Computed values

compound; space group; case; method; remark; result
Gd2BiO2; No. 139; uniaxial strain ∥ [001]: +0.5%; DFT-PBEsol; -; lowest optical phonon at the zone centre (negative if imaginary) 56.73 cm⁻¹
PbO; Pnma; at 3 GPa; DFT (LDA); -; lowest optical phonon at the zone centre (negative if imaginary) 20.20 cm⁻¹
Sc2Se3 (scandium(III) selenide); No. 62; ε_biax = +3% in the (001) plane; DFT-HSE06; -; lowest optical phonon at the zone centre (negative if imaginary) 51.48 cm⁻¹
Au4Pd3; No. 139; in the unit cell of Au4Cu3; DFT-r2SCAN; -; lowest optical phonon at the zone centre (negative if imaginary) 70.13 cm⁻¹
RbCrS2; No. 160; ε_biax = -2% in the (10-10) plane; PBEsol0; -; lowest optical phonon at the zone centre (negative if imaginary) 95.32 cm⁻¹
CaCoF6; R-3m; -; DFT-PBEsol; doubtful; lowest optical phonon at the zone centre (negative if imaginary) -39.38 cm⁻¹
WSCl4; P-1; -; PET-MAD-S 1.6+D3(BJ) (machine-learned potential); -; lowest optical phonon at the zone centre (negative if imaginary) 45.03 cm⁻¹
SrSnV2O8; No. 164; ε_biax = -3% in the (11-20) plane; DFT-PBEsol; -; "lowest optical phonon at the zone centre (negative if imaginary) -66.35 cm⁻¹; mean electronic relative permittivity 3.750; long-wavelength refractive index (mean over directions) 1.937"
Nb2As; No. 139; -; DFT-r2SCAN; -; lowest optical phonon at the zone centre (negative if imaginary) 87.94 cm⁻¹
WTiSi3C5; P3m1; -2.4% uniaxial strain along [11-20], other dimensions held; DFT-PBEsol; -; lowest optical phonon at the zone centre (negative if imaginary) 65.96 cm⁻¹
HfSnPt2Se8; No. 10; uniaxial strain ∥ [100]: -1.2%; MACE-MPA-0+D3(BJ) (machine-learned potential); -; lowest optical phonon at the zone centre (negative if imaginary) -55.99 cm⁻¹
BaGeF6 (barium hexafluorogermanate); No. 148; -; optPBE-vdW; -; lowest optical phonon at the zone centre (negative if imaginary) 75.09 cm⁻¹